Calculated properties

Task: estimate the r2SCAN+rVV10 result for Au2SbSe3 (P-1, triclinic).
Answer: magnetic moment 0.00 μ_B/atom